Ag2In2TeS3 [C2], at 300 K by r²SCAN+rVV10 => median heat-carrier MFP 5.2 nm, median group velocity of heat-carrying phonons 1.4 km s⁻¹, median lifetime of heat-carrying phonons 4.8 ps
SrRuO4 [I41/amd], at 300 K by r2SCAN meta-GGA => median heat-carrier MFP 14 nm, median group velocity of heat-carrying phonons 2.7 km s⁻¹, median lifetime of heat-carrying phonons 5.3 ps
hexagonal gadolinium manganese gallium sulfide Gd3MnGaS7 [P63, No. 173], 600 K by r2SCAN meta-GGA => median heat-carrier MFP 20 nm, median group velocity of heat-carrying phonons 2.2 km s⁻¹, median lifetime of heat-carrying phonons 7.8 ps
MgSb [Pbca], at 300 K by r²SCAN+rVV10 => median heat-carrier MFP 65 nm, median group velocity of heat-carrying phonons 1.8 km s⁻¹, median lifetime of heat-carrying phonons 33 ps
tetragonal ordered Sr0.5Ca0.5F2 [P4/mmm, No. 123], 300 K by r2SCAN meta-GGA => median heat-carrier MFP 14 nm, median group velocity of heat-carrying phonons 3.0 km s⁻¹, median lifetime of heat-carrying phonons 4.4 ps
tetragonal CaZnGe2N4 [I-4, No. 82], 600 K by r2SCAN meta-GGA => median heat-carrier MFP 32 nm, median group velocity of heat-carrying phonons 4.1 km s⁻¹, median lifetime of heat-carrying phonons 7.0 ps
rhombohedral indium tin selenide In4SnSe8 [R3m, No. 160], 300 K by r²SCAN+rVV10 => median heat-carrier MFP 60 nm, median group velocity of heat-carrying phonons 2.0 km s⁻¹, median lifetime of heat-carrying phonons 26 ps
tetragonal zirconium titanium nickel antimonide Zr2TiNi4Sb4 [I-42m, No. 121], 600 K by r2SCAN meta-GGA => median heat-carrier MFP 30 nm, median group velocity of heat-carrying phonons 2.8 km s⁻¹, median lifetime of heat-carrying phonons 9.5 ps
CsGdZnSe3 [Cmcm], at 600 K by r²SCAN+rVV10 => median heat-carrier MFP 6.8 nm, median group velocity of heat-carrying phonons 1.5 km s⁻¹, median lifetime of heat-carrying phonons 4.8 ps
trigonal CoRhAsO6 [P-31c, No. 163], 600 K by r²SCAN+U => median heat-carrier MFP 21 nm, median group velocity of heat-carrying phonons 3.5 km s⁻¹, median lifetime of heat-carrying phonons 5.8 ps
trigonal BaRhSbO6 [P312, No. 149], 600 K by r2SCAN meta-GGA => median heat-carrier MFP 8.4 nm, median group velocity of heat-carrying phonons 2.5 km s⁻¹, median lifetime of heat-carrying phonons 4.1 ps
tetragonal ordered Sr0.5Ca0.5O [I41/amd, No. 141], 300 K by r2SCAN meta-GGA => median heat-carrier MFP 86 nm, median group velocity of heat-carrying phonons 3.7 km s⁻¹, median lifetime of heat-carrying phonons 15 ps
Ba4InTaO8 [Cmmm], at 300 K by r2SCAN meta-GGA => median heat-carrier MFP 26 nm, median group velocity of heat-carrying phonons 2.5 km s⁻¹, median lifetime of heat-carrying phonons 10 ps
trigonal MgZnNiTi3O9 [P3, No. 143], 300 K by r²SCAN+U => median heat-carrier MFP 40 nm, median group velocity of heat-carrying phonons 4.1 km s⁻¹, median lifetime of heat-carrying phonons 9.3 ps
orthorhombic copper nickel gold oxide CuNiAuO4 [Imma, No. 74], 600 K by r²SCAN+U => median heat-carrier MFP 25 nm, median group velocity of heat-carrying phonons 2.5 km s⁻¹, median lifetime of heat-carrying phonons 8.0 ps
rhombohedral potassium gold arsenide K3Au3As2 [R-3m, No. 166], 300 K by r²SCAN+rVV10 => median heat-carrier MFP 13 nm, median group velocity of heat-carrying phonons 1.3 km s⁻¹, median lifetime of heat-carrying phonons 9.5 ps